Simulation summary

Formula & System & Method & Remark & Result \\
\hline
a shorted capacitor of wurtzite Al0.67Sc0.33N (0001) between Ta-ended TaN(111) electrodes & 8 cation planes thick, ordered alloy with zigzag chains of the rarer cation, rock-salt TaN strained to fit the film, abrupt single-domain model, polarized from bottom to top, with one N vacancy in the outermost layer at the bottom interface, one per 55 Å², neutral cell, planes counted from the interface that the polarization points away from & r2SCAN+rVV10 & not checked against measurements; the electrode is strained by up to 5.4%; an electrode reconstructed & mean Bader charge per cation in cation plane 1 2.00 e; mean Bader charge per cation in cation plane 2 2.23 e; mean Bader charge per cation in cation plane 3 2.23 e; mean Bader charge per cation in cation plane 4 2.23 e; mean Bader charge per cation in cation plane 5 2.23 e; mean Bader charge per cation in cation plane 6 2.23 e \\
amorphous Al2O3 on amorphous In3GaZn2O8 & O atom (bonded to 1 H at 1.00 Å and 3 In at 2.23 to 2.33 Å; bonded to the added H; 5.8 Å into the amorphous In3GaZn2O8 from the interface) at an O vacancy with added 2 H (charge +4; 6.8 Å into the amorphous In3GaZn2O8 from the interface) in a stack & hybrid DFT (HSE06) & one small model of the interface; includes a wider rearrangement of the stack; an unsure alignment; the passivant doesn't stay bonded at the defect; the defect has rebonded away from its first site & O IAO charge (ground state) -0.74 e \\
amorphous In-Ga-Zn oxide (In:Ga:Zn = 1:1:2) & Ga atom (bonded to 4 O; 3.74 Å from the defect) at an O vacancy (charge 0; the missing O was bonded to 1 Ga and 3 Zn; nearest metals Ga at 1.4 Å, Zn at 1.7 Å, Zn at 1.7 Å, Zn at 2.3 Å and Zn at 3.3 Å) & HSE06 on r2SCAN geometries & such values missed their lab check; a learned potential made the glass & NQCC C_Q for Ga-71 22.8 MHz \\
pristine GaAs(110) surface with −3.0% strain applied in the surface plane & neutral P atom on As's site, cell cross-section 1.27 nm² parallel to the surface & r2SCAN+rVV10 & - & Bader charge of the P atom in the top atomic layer -0.80 e; net Bader charge on the P atom in the second atomic layer -0.90 e; P Bader charge, third atomic layer -0.91 e; P Bader charge (4th atomic layer) -0.91 e; net Bader charge on the P atom in the sixth atomic layer -0.91 e \\
amorphous multicomponent oxide with In, Ga and Zn cations in a mole ratio of 3:2:1 & O atom (neighbours Ga at 1.80 Å (which has 4 O), Ga at 1.89 Å (3 O), Zn at 1.94 Å (4 O); 3.0 Å from the defect) at an O vacancy (charge 0; the missing O was bonded to 1 In, 1 Ga and 1 Zn; nearest metals Zn at 1.5 Å, Ga at 1.7 Å, In at 2.5 Å, In at 3.1 Å and Ga at 3.4 Å), broadened by 1 eV, energy scale aligned to the experimental peak of ZnO & r2SCAN with half a core hole & not checked against measurements; a learned potential made the glass & O K-edge XAS cross section at the maximum of the sole peak 1.14 Mb \\
wurtzite AlN & complex of substitutional Hf on the Al site and substitutional Hf on the Al site, charge 0, spin 1, about Cs symmetry, nucleus: N with 3 Al at 1.84 to 1.88 Å and 1 Hf at 2.05 Å, 2.05 Å from the atom with the most spin, mean of 2 alike & PBEsol on HSE06 geometries & the ground state is unsure & isotropic hyperfine parameter A_iso of ¹⁴N 4.62 MHz; dipolar hyperfine coupling T of ¹⁴N (A∥ = A_iso + 2T) 0.92 MHz; ¹⁴N quadrupole coupling constant e²qQ/h -1.05 MHz; net spin within the atom's Voronoi cell 0.063 electrons \\
Ga-Zn-O in the amorphous phase (Ga:Zn at. ratio 2:1) & Ga atom (with a share of the trapped electrons; neighbours O at 1.87, 1.89 and 1.94 Å; nearest metal Ga at 2.43 Å; 1.31 Å from the defect) at an O vacancy (charge 0; the missing O was bonded to 3 Ga; nearest metals Ga at 1.3 Å, Ga at 1.8 Å, Ga at 2.9 Å, Zn at 3.4 Å and Ga at 3.5 Å) & HSE06 on r2SCAN geometries & such values missed their lab check; a learned potential made the glass; includes a lasting rearrangement of the glass; the sign means little, as η is near 1 & NQCC C_Q for Ga-71 20.7 MHz; electric-field-gradient (EFG) asymmetry η 0.95 \\
bare a-Al2O3 & N atom (bonded to 2 C and Si, and to Al of the surface) of intact adsorbed SiMe3(NMe2), adsorbed at an areal density of 0.90/nm² & HSE06 ΔSCF on r2SCAN+rVV10 geometries & its lab check passed, but had no case like this; one small patch, and a learned potential made the glass; at best metastable, as a reacted form is lower & N 1s BE (vs. E_vac of the adsorbate-free surface, one-point calibration to experiment) 405.62 eV \\